With r²SCAN-D4//ωB97X-D3(BJ), we obtain for the process SiCl2BrI(g) + e⁻ → SiCl2Br(g) + I⁺(g) + 2e⁻ (remark: not checked against measurements) a thermochemical threshold energy at 0 K of 13.30 eV.
Calculations on the gas-phase dissociative electron attachment e⁻ + MgCp2 → MgCp⁻ + Cp with B2GP-PLYP-D3(BJ)//ωB97X-D3(BJ) (remark: not checked against measurements) yield a thermochemical threshold energy at 0 K of 2.55 eV.
With r²SCAN-D4//ωB97X-D3(BJ), we obtain for dissociative ionization of gas-phase SiH3(OH) by electron impact to give SiH2(OH)⁺ + H + 2e⁻ (remark: not checked against measurements) a thermochemical threshold energy at 0 K of 11.20 eV.
Calculations on the gas-phase dissociative ionization e⁻ + EtCOOH → CH3CHC(O)OH + H⁺ + 2 e⁻ (parent molecule: propionic acid) with B2GP-PLYP-D3(BJ)//ωB97X-D3(BJ) (remark: this method's mean absolute error is over its lab check's limit) yield a thermochemical threshold energy at 0 K of 17.44 eV.
With r²SCAN-D4//ωB97X-D3(BJ), we obtain for gas-phase ion-pair production with cation rearrangement (e⁻ + SiCl2(NiPr2) → SiCl2⁻ + NiPr2⁺ + e⁻) (remark: not checked against measurements) a thermochemical threshold energy at 0 K of 6.14 eV.
With CCSD(T)//ωB97X-D3(BJ), we obtain for the dissociative attachment process e + PtO2 → O⁻ + PtO in the gas phase (remark: not checked against measurements; some of this molecule's thresholds have a large triples correction) a thermochemical threshold energy at 0 K of 3.80 eV.
With PBE0-D3(BJ)//ωB97X-D3(BJ), we obtain for dissociative electron attachment to gas-phase WCl(NH2) forming NH2⁻ and WCl (remark: not checked against measurements; a ground state's spin is unsure) a thermochemical threshold energy at 0 K of 3.58 eV.
Calculations on the process SOF3(g) + e⁻ → SOF2(g) + F⁺(g) + 2e⁻ with PBE0-D3(BJ)//ωB97X-D3(BJ) (remark: not checked against measurements) yield a thermochemical threshold energy at 0 K of 18.52 eV.